Relaxed structures from a DFT study of Al(C2H5)3I adsorbed on Al-terminated D023-ZrAl3(110)

They can include metastable forms and reference structures, such as a clean host or a free molecule. Learned potentials proposed many of the starting structures, and made any amorphous part.

A slab (Al67C6H15IZr18), relaxed in rev-vdW-DF2 with the first 48 atoms held:
107
Lattice="12.1265 0 0 -0.2084 12.1247 0 0 0 30" pbc="T T F"
Al 6.063 0 6
Al 0.993 1.01 6
Al 8.05 2.021 6
Al 2.979 3.031 6
Al 10.036 4.042 6
Al 4.966 5.052 6
Al -0.104 6.062 6
Al 6.952 7.073 6
Al 1.882 8.083 6
Al 8.938 9.094 6
Al 3.869 10.104 6
Al 10.925 11.114 6
Al 3.529 0.505 7.417
Zr 10.662 1.439 7.417
Zr 5.437 2.602 7.417
Al 0.444 3.537 7.417
Al 7.502 4.546 7.417
Zr 2.508 5.481 7.417
Zr 9.41 6.644 7.417
Al 4.416 7.579 7.417
Al 11.474 8.588 7.417
Zr 6.481 9.523 7.417
Zr 1.256 10.685 7.417
Al 8.389 11.62 7.417
Al 6.063 0 8.834
Al 0.993 1.01 8.834
Al 8.05 2.021 8.834
Al 2.979 3.031 8.834
Al 10.036 4.042 8.834
Al 4.966 5.052 8.834
Al -0.104 6.062 8.834
Al 6.952 7.073 8.834
Al 1.882 8.083 8.834
Al 8.938 9.094 8.834
Al 3.869 10.104 8.834
Al 10.925 11.114 8.834
Zr 3.451 0.581 10.25
Al 10.584 1.516 10.25
Al 5.515 2.525 10.25
Zr 0.522 3.46 10.25
Zr 7.423 4.623 10.25
Al 2.43 5.558 10.25
Al 9.488 6.567 10.25
Zr 4.495 7.502 10.25
Zr 11.396 8.665 10.25
Al 6.403 9.599 10.25
Al 1.334 10.608 10.25
Zr 8.467 11.543 10.25
Al 6.062 -0.001 11.588
Al 8.047 2.019 11.58
Al 10.035 4.041 11.57
Al -0.105 6.058 11.59
Al 1.885 8.085 11.579
Al 3.87 10.106 11.588
Al 0.999 1.016 11.693
Al 2.974 3.025 11.691
Al 4.982 5.068 11.725
Al 6.941 7.061 11.722
Al 8.953 9.105 11.724
Al 10.91 11.098 11.728
Zr 10.648 1.447 13.041
Zr 5.447 2.595 13.045
Zr 2.503 5.495 13.032
Zr 1.265 10.676 13.047
Zr 9.423 6.631 13.051
Zr 6.473 9.533 13.05
Al 3.431 0.602 13.392
Al 0.531 3.456 13.367
Al 7.44 4.606 13.42
Al 4.481 7.523 13.416
Al 11.419 8.639 13.44
Al 8.448 11.56 13.421
Al 6.05 0.003 14.239
Al 8.046 2.02 14.227
Al 10.038 4.038 14.208
Al 1.893 8.084 14.226
Al 3.867 10.118 14.239
Al -0.097 6.049 14.278
Al 4.979 5.074 14.547
Al 6.947 7.062 14.54
Al 8.95 9.101 14.542
Al 0.925 0.956 14.561
Al 3.035 3.108 14.558
Al 10.908 11.098 14.55
H 0.652 5.065 16.141
H 10.633 2.427 16.721
H 1.516 7.392 16.875
I 2.015 2.022 16.997
H 11.488 6.014 16.96
H 9.247 4.563 17.052
C 0.348 5.53 17.11
H 8.311 3.111 17.447
C 1.403 6.533 17.569
C 10.496 2.872 17.725
C 9.198 3.701 17.743
H 2.396 6.064 17.653
Al 0.006 3.884 18.22
H 10.392 2.008 18.407
H 1.152 6.957 18.553
H 8.986 4.114 18.742
H 2.893 3.661 19.732
C 0.722 3.753 20.062
H 2.299 5.28 20.121
C 2.161 4.213 20.345
H 0.595 2.702 20.382
H 0.022 4.325 20.704
H 2.448 4.063 21.398

A slab (Al67C6H15IZr18), relaxed in rev-vdW-DF2 with the first 48 atoms held:
107
Lattice="12.1265 0 0 -0.2084 12.1247 0 0 0 30" pbc="T T F"
Al 6.063 0 6
Al 0.993 1.01 6
Al 8.05 2.021 6
Al 2.979 3.031 6
Al 10.036 4.042 6
Al 4.966 5.052 6
Al -0.104 6.062 6
Al 6.952 7.073 6
Al 1.882 8.083 6
Al 8.938 9.094 6
Al 3.869 10.104 6
Al 10.925 11.114 6
Al 3.529 0.505 7.417
Zr 10.662 1.439 7.417
Zr 5.437 2.602 7.417
Al 0.444 3.537 7.417
Al 7.502 4.546 7.417
Zr 2.508 5.481 7.417
Zr 9.41 6.644 7.417
Al 4.416 7.579 7.417
Al 11.474 8.588 7.417
Zr 6.481 9.523 7.417
Zr 1.256 10.685 7.417
Al 8.389 11.62 7.417
Al 6.063 0 8.834
Al 0.993 1.01 8.834
Al 8.05 2.021 8.834
Al 2.979 3.031 8.834
Al 10.036 4.042 8.834
Al 4.966 5.052 8.834
Al -0.104 6.062 8.834
Al 6.952 7.073 8.834
Al 1.882 8.083 8.834
Al 8.938 9.094 8.834
Al 3.869 10.104 8.834
Al 10.925 11.114 8.834
Zr 3.451 0.581 10.25
Al 10.584 1.516 10.25
Al 5.515 2.525 10.25
Zr 0.522 3.46 10.25
Zr 7.423 4.623 10.25
Al 2.43 5.558 10.25
Al 9.488 6.567 10.25
Zr 4.495 7.502 10.25
Zr 11.396 8.665 10.25
Al 6.403 9.599 10.25
Al 1.334 10.608 10.25
Zr 8.467 11.543 10.25
Al 6.062 0 11.588
Al 8.047 2.019 11.58
Al 10.035 4.041 11.57
Al -0.105 6.058 11.591
Al 1.886 8.085 11.58
Al 3.87 10.106 11.588
Al 1 1.016 11.693
Al 2.974 3.025 11.691
Al 4.982 5.068 11.724
Al 6.941 7.061 11.722
Al 8.953 9.105 11.724
Al 10.91 11.098 11.728
Zr 10.649 1.447 13.042
Zr 5.447 2.595 13.044
Zr 2.503 5.495 13.032
Zr 1.266 10.676 13.047
Zr 9.423 6.63 13.052
Zr 6.473 9.533 13.05
Al 3.432 0.601 13.39
Al 0.531 3.455 13.366
Al 7.44 4.606 13.42
Al 4.481 7.523 13.416
Al 11.419 8.639 13.44
Al 8.448 11.56 13.421
Al 6.05 0.003 14.239
Al 8.046 2.02 14.227
Al 10.037 4.038 14.208
Al 1.893 8.083 14.227
Al 3.867 10.118 14.239
Al -0.097 6.05 14.28
Al 4.979 5.074 14.546
Al 6.947 7.063 14.539
Al 8.95 9.101 14.541
Al 0.927 0.955 14.561
Al 3.034 3.107 14.558
Al 10.908 11.097 14.551
H 0.61 5.037 16.123
H 10.637 2.345 16.716
H 1.569 7.304 16.915
I 2.025 2.01 16.997
H 11.474 6.006 16.968
H 9.188 4.428 17.112
C 0.319 5.489 17.103
H 8.309 2.938 17.499
C 1.407 6.441 17.593
C 10.505 2.768 17.731
H 2.378 5.928 17.686
C 9.181 3.552 17.788
Al -0.018 3.839 18.205
H 10.445 1.89 18.399
H 1.158 6.857 18.581
H 8.974 3.94 18.799
C 0.745 3.816 20.032
H 1.798 4.149 19.998
H 1.189 1.678 20.267
H 0.219 4.605 20.605
C 0.636 2.479 20.782
H 11.716 2.143 20.86
H 1.035 2.537 21.808

A slab (Al67C6H15IZr18), relaxed in rev-vdW-DF2 with the first 48 atoms held:
107
Lattice="12.1265 0 0 -0.2084 12.1247 0 0 0 30" pbc="T T F"
Al 6.063 0 6
Al 0.993 1.01 6
Al 8.05 2.021 6
Al 2.979 3.031 6
Al 10.036 4.042 6
Al 4.966 5.052 6
Al -0.104 6.062 6
Al 6.952 7.073 6
Al 1.882 8.083 6
Al 8.938 9.094 6
Al 3.869 10.104 6
Al 10.925 11.114 6
Al 3.529 0.505 7.417
Zr 10.662 1.439 7.417
Zr 5.437 2.602 7.417
Al 0.444 3.537 7.417
Al 7.502 4.546 7.417
Zr 2.508 5.481 7.417
Zr 9.41 6.644 7.417
Al 4.416 7.579 7.417
Al 11.474 8.588 7.417
Zr 6.481 9.523 7.417
Zr 1.256 10.685 7.417
Al 8.389 11.62 7.417
Al 6.063 0 8.834
Al 0.993 1.01 8.834
Al 8.05 2.021 8.834
Al 2.979 3.031 8.834
Al 10.036 4.042 8.834
Al 4.966 5.052 8.834
Al -0.104 6.062 8.834
Al 6.952 7.073 8.834
Al 1.882 8.083 8.834
Al 8.938 9.094 8.834
Al 3.869 10.104 8.834
Al 10.925 11.114 8.834
Zr 3.451 0.581 10.25
Al 10.584 1.516 10.25
Al 5.515 2.525 10.25
Zr 0.522 3.46 10.25
Zr 7.423 4.623 10.25
Al 2.43 5.558 10.25
Al 9.488 6.567 10.25
Zr 4.495 7.502 10.25
Zr 11.396 8.665 10.25
Al 6.403 9.599 10.25
Al 1.334 10.608 10.25
Zr 8.467 11.543 10.25
Al 6.066 0.002 11.584
Al 8.05 2.023 11.589
Al 10.035 4.041 11.588
Al -0.105 6.061 11.584
Al 1.883 8.083 11.574
Al 3.87 10.102 11.588
Al 1.007 1.023 11.723
Al 2.964 3.016 11.727
Al 4.97 5.057 11.691
Al 6.945 7.065 11.693
Al 8.952 9.107 11.718
Al 10.913 11.102 11.721
Zr 5.446 2.592 13.049
Zr 2.495 5.491 13.045
Zr 9.421 6.637 13.04
Zr 6.476 9.534 13.036
Zr 1.27 10.673 13.049
Zr 10.653 1.45 13.051
Al 3.471 0.559 13.433
Al 0.501 3.478 13.42
Al 7.408 4.641 13.384
Al 4.505 7.499 13.376
Al 11.415 8.648 13.417
Al 8.452 11.563 13.422
Al 8.048 2.033 14.242
Al 10.021 4.047 14.24
Al 12.017 6.061 14.232
Al 1.878 8.078 14.219
Al 5.86 12.12 14.232
Al 3.87 10.093 14.267
Al 1.004 1.018 14.54
Al 2.961 3.016 14.549
Al 8.956 9.11 14.533
Al 10.922 11.105 14.534
Al 4.901 5.005 14.551
Al 7.012 7.136 14.561
H 4.337 9.042 16.217
H 1.82 8.859 16.813
H 7.133 10.019 16.866
I 6.094 6.09 17.001
C 3.953 9.268 17.242
H 3.833 10.367 17.3
H 2.744 7.452 17.402
H 8.669 8.088 17.546
C 2.633 8.545 17.501
C 7.207 9.687 17.921
H 9.416 9.653 17.922
C 8.559 8.999 18.161
Al 5.525 8.725 18.358
H 2.262 8.74 18.52
H 7.168 10.626 18.51
H 8.679 8.681 19.208
H 4.37 7.161 20.021
C 5.155 7.93 20.134
H 6.841 6.538 20.348
H 4.679 8.729 20.736
C 6.352 7.352 20.906
H 7.121 8.118 21.092
H 6.061 6.941 21.887

A slab (Al67C6H15IZr18), relaxed in rev-vdW-DF2 with the first 48 atoms held:
107
Lattice="12.1265 0 0 -0.2084 12.1247 0 0 0 30" pbc="T T F"
Al 6.063 0 6
Al 0.993 1.01 6
Al 8.05 2.021 6
Al 2.979 3.031 6
Al 10.036 4.042 6
Al 4.966 5.052 6
Al -0.104 6.062 6
Al 6.952 7.073 6
Al 1.882 8.083 6
Al 8.938 9.094 6
Al 3.869 10.104 6
Al 10.925 11.114 6
Al 3.529 0.505 7.417
Zr 10.662 1.439 7.417
Zr 5.437 2.602 7.417
Al 0.444 3.537 7.417
Al 7.502 4.546 7.417
Zr 2.508 5.481 7.417
Zr 9.41 6.644 7.417
Al 4.416 7.579 7.417
Al 11.474 8.588 7.417
Zr 6.481 9.523 7.417
Zr 1.256 10.685 7.417
Al 8.389 11.62 7.417
Al 6.063 0 8.834
Al 0.993 1.01 8.834
Al 8.05 2.021 8.834
Al 2.979 3.031 8.834
Al 10.036 4.042 8.834
Al 4.966 5.052 8.834
Al -0.104 6.062 8.834
Al 6.952 7.073 8.834
Al 1.882 8.083 8.834
Al 8.938 9.094 8.834
Al 3.869 10.104 8.834
Al 10.925 11.114 8.834
Zr 3.451 0.581 10.25
Al 10.584 1.516 10.25
Al 5.515 2.525 10.25
Zr 0.522 3.46 10.25
Zr 7.423 4.623 10.25
Al 2.43 5.558 10.25
Al 9.488 6.567 10.25
Zr 4.495 7.502 10.25
Zr 11.396 8.665 10.25
Al 6.403 9.599 10.25
Al 1.334 10.608 10.25
Zr 8.467 11.543 10.25
Al 6.065 0.001 11.588
Al 8.049 2.019 11.588
Al 10.033 4.039 11.58
Al -0.103 6.064 11.584
Al 1.881 8.083 11.581
Al 3.872 10.106 11.579
Al 1.008 1.027 11.725
Al 2.966 3.021 11.723
Al 4.976 5.066 11.722
Al 6.936 7.058 11.725
Al 8.945 9.1 11.691
Al 10.919 11.108 11.691
Zr 10.654 1.448 13.047
Zr 5.446 2.593 13.049
Zr 9.416 6.629 13.031
Zr 6.474 9.531 13.048
Zr 1.271 10.68 13.031
Zr 2.495 5.495 13.056
Al 3.472 0.567 13.416
Al 0.501 3.48 13.435
Al 7.439 4.602 13.415
Al 4.476 7.522 13.433
Al 11.394 8.667 13.366
Al 8.491 11.521 13.399
Al 6.079 -0.001 14.238
Al 8.052 2.006 14.238
Al 10.027 4.039 14.226
Al 1.881 8.093 14.243
Al 3.873 10.114 14.225
Al 12.013 6.066 14.253
Al 1.015 1.022 14.547
Al 2.97 3.023 14.54
Al 4.975 5.062 14.54
Al 6.942 7.051 14.547
Al 8.893 9.017 14.559
Al 11.001 11.164 14.558
H 11.266 6.878 16.265
H 1.147 8.861 16.311
I 9.947 10.1 17.008
H 9.76 4.997 17.065
H 2.864 10.54 17.072
C 11.323 6.535 17.328
H 0.038 5.814 17.369
C 1.437 8.887 17.391
H 2.216 8.107 17.503
H 9.158 6.56 17.642
H 1.251 11.059 17.592
C 10.008 5.861 17.712
C 2.007 10.266 17.718
Al 11.907 8.201 18.255
H 10.04 5.487 18.748
H 2.361 10.316 18.759
C 11.38 8.577 20.125
H 11.151 10.762 20.075
H 10.306 8.341 20.24
H 0.617 10.225 20.622
C 11.67 9.987 20.662
H 11.901 7.828 20.753
H 11.349 10.11 21.709

A slab (Al67C6H15IZr18), relaxed in rev-vdW-DF2 with the first 48 atoms held:
107
Lattice="12.1265 0 0 -0.2084 12.1247 0 0 0 30" pbc="T T F"
Al 6.063 0 6
Al 0.993 1.01 6
Al 8.05 2.021 6
Al 2.979 3.031 6
Al 10.036 4.042 6
Al 4.966 5.052 6
Al -0.104 6.062 6
Al 6.952 7.073 6
Al 1.882 8.083 6
Al 8.938 9.094 6
Al 3.869 10.104 6
Al 10.925 11.114 6
Al 3.529 0.505 7.417
Zr 10.662 1.439 7.417
Zr 5.437 2.602 7.417
Al 0.444 3.537 7.417
Al 7.502 4.546 7.417
Zr 2.508 5.481 7.417
Zr 9.41 6.644 7.417
Al 4.416 7.579 7.417
Al 11.474 8.588 7.417
Zr 6.481 9.523 7.417
Zr 1.256 10.685 7.417
Al 8.389 11.62 7.417
Al 6.063 0 8.834
Al 0.993 1.01 8.834
Al 8.05 2.021 8.834
Al 2.979 3.031 8.834
Al 10.036 4.042 8.834
Al 4.966 5.052 8.834
Al -0.104 6.062 8.834
Al 6.952 7.073 8.834
Al 1.882 8.083 8.834
Al 8.938 9.094 8.834
Al 3.869 10.104 8.834
Al 10.925 11.114 8.834
Zr 3.451 0.581 10.25
Al 10.584 1.516 10.25
Al 5.515 2.525 10.25
Zr 0.522 3.46 10.25
Zr 7.423 4.623 10.25
Al 2.43 5.558 10.25
Al 9.488 6.567 10.25
Zr 4.495 7.502 10.25
Zr 11.396 8.665 10.25
Al 6.403 9.599 10.25
Al 1.334 10.608 10.25
Zr 8.467 11.543 10.25
Al 6.063 0 11.588
Al 8.048 2.02 11.584
Al 10.035 4.042 11.575
Al -0.103 6.059 11.588
Al 1.885 8.085 11.58
Al 3.87 10.107 11.588
Al 0.997 1.015 11.691
Al 2.973 3.023 11.691
Al 4.981 5.066 11.718
Al 6.941 7.061 11.722
Al 8.953 9.106 11.724
Al 10.91 11.099 11.727
Zr 10.649 1.45 13.045
Zr 5.447 2.598 13.044
Zr 2.505 5.492 13.03
Zr 1.266 10.675 13.049
Zr 9.424 6.632 13.051
Zr 6.473 9.534 13.051
Al 3.435 0.6 13.388
Al 0.532 3.459 13.372
Al 7.442 4.607 13.419
Al 4.481 7.52 13.421
Al 11.417 8.643 13.436
Al 8.447 11.561 13.421
Al 6.049 0.006 14.24
Al 8.045 2.02 14.233
Al 10.034 4.038 14.219
Al 1.891 8.076 14.226
Al 3.868 10.116 14.24
Al -0.098 6.053 14.269
Al 0.931 0.967 14.548
Al 4.98 5.07 14.542
Al 6.948 7.064 14.538
Al 8.949 9.102 14.542
Al 3.032 3.091 14.559
Al 10.909 11.099 14.551
H 0.42 5.026 16.192
H 3.656 5.235 16.812
H 10.042 5.014 16.884
I 2.125 2.092 17.02
H 2.604 7.528 17.133
C 0.081 5.337 17.21
H 0.018 6.443 17.205
H 10.919 3.598 17.518
H 4.341 7.568 17.486
C 10.863 4.699 17.559
C 3.394 5.599 17.828
C 3.38 7.136 17.816
Al 1.651 4.77 18.319
H 4.198 5.231 18.49
H 10.548 4.967 18.579
H 3.164 7.554 18.812
H 0.46 3.364 20.105
C 1.301 4.079 20.14
H 2.879 2.565 20.329
H 0.918 4.935 20.731
C 2.502 3.451 20.863
H 3.344 4.157 20.94
H 2.256 3.129 21.888
